1. Cu2Al2SeS3 (C2): DD-RSH-CAM with spin-orbit coupling calculated energy gap 3.6 eV
2. PbSe (Cmcm): HSE06 with spin-orbit coupling calculated energy gap 0.9 eV; vs experiment: PbSe (phase not stated): band gap 0.26 eV (direct, at L point)